DFT results

r2SCAN predicts that the (100) surface of La3Cu (Pnma) (7.0 Å film) has an E_surf of 0.9 J/m^2. HSE06 predicts that the (11-20) surface of CsO3Br (R3m) (16.1 Å film) has an E_surf of 0.1 J/m^2. PET-OMat-S (machine-learned potential) predicts that the tetragonal intermetallic ZrTi₂In₅ (100) surface (#139) (thickness t = 6.4 Å) has an E_surf of 1.1 J/m^2. HSE06 gives the D019 Ir₃Mo (0001) surface (thickness t = 8.7 Å) (remark: doubtful: it includes the strain energy of another functional's geometry) an E_surf of 2.9 J/m^2. LDA predicts that the rhombohedral titanium molybdenum carbide TiMoC (112̄0) surface (#160) (thickness t = 6.0 Å) (remark: doubtful: it includes the strain energy of another functional's geometry) has an E_surf of 3.4 J/m^2. N12 gives the (100) surface of SrCaTe4 (P4/nbm) (13.7 Å film) an E_surf of 0.4 J/m^2. PET-MAD-S 1.6 (machine-learned potential) predicts that the tetragonal intermetallic HfVGa (100) surface (#129) (thickness t = 7.4 Å) has an E_surf of 2.4 J/m^2. r2SCAN gives the trigonal HfLaSbO₆ (112̄0) surface (#149) (thickness t = 10.8 Å) an E_surf of 1.4 J/m^2. r2SCAN+SOC gives the tetragonal intermetallic BaIrPtGa₂ (100) surface (#129) (thickness t = 4.4 Å) an E_surf of 1.0 J/m^2. PET-OMat-S (machine-learned potential) predicts that the orthorhombic niobium molybdenum germanide Nb₂MoGe₆ (001) surface (#21) (thickness t = 6.7 Å) has an E_surf of 1.4 J/m^2. HSE06 gives the orthorhombic AlGaAsSb (010) surface (#25) (thickness t = 14.6 Å) an E_surf of 0.6 J/m^2. r2SCAN+rVV10 predicts that the trigonal Y₂SSeH₂ (112̄0) surface (#164) (thickness t = 3.8 Å) has an E_surf of 1.0 J/m^2. r2SCAN+SOC predicts that the tetragonal intermetallic Pt₂AgGa₂ (100) surface (#127) (thickness t = 7.4 Å) has an E_surf of 1.5 J/m^2. PET-OMAD-S (machine-learned potential) predicts that the monoclinic indium gallium aluminum sulfide In₂GaAlS₆ (110) surface (#15) (thickness t = 8.3 Å) has an E_surf of 0.5 J/m^2. PBEsol gives the (010) surface of CaAuInGa (Cmc21) (5.3 Å film) an E_surf of 0.8 J/m^2. HSE12s predicts that the tetragonal intermetallic Mg₄La₅Al (110) surface (#123) (thickness t = 8.2 Å) (remark: doubtful: it includes the strain energy of another functional's geometry) has an E_surf of 0.8 J/m^2. LDA gives the (010) surface of Lu2S2Te (Immm) (10.4 Å film) (remark: doubtful: it includes the strain energy of another functional's geometry) an E_surf of 0.5 J/m^2. SevenNet-0 (machine-learned potential) predicts that the rhombohedral intermetallic Ti₃WRu₄ (112̄0) surface (#166) (thickness t = 4.3 Å) has an E_surf of 1.3 J/m^2. HSE06 predicts that the tetragonal intermetallic SrPt₂Zn₄ (100) surface (#136) (thickness t = 11.5 Å) (remark: doubtful: it includes the strain energy of another functional's geometry) has an E_surf of 1.3 J/m^2. r2SCAN gives the cubic intermetallic V₃Mn (110) surface (#225) (thickness t = 6.1 Å) an E_surf of 3.0 J/m^2. r2SCAN+SOC predicts that the hexagonal strontium platinum germanide SrPt₂Ge (101̄0) surface (#194) (thickness t = 11.3 Å) (remark: doubtful: it includes the strain energy of another functional's geometry) has an E_surf of 1.4 J/m^2. PET-OMat-S (machine-learned potential) predicts that the cubic intermetallic ScFeIrRh (110) surface (#216) (thickness t = 6.5 Å) has an E_surf of 1.6 J/m^2. r2SCAN gives the monoclinic intermetallic Pt₅Sn (100) surface (#12) (thickness t = 16.7 Å) an E_surf of 1.8 J/m^2. r2SCAN predicts that the (10-10) surface of Zr2Co3Al (P63/mmc) (8.7 Å film) has an E_surf of 2.5 J/m^2.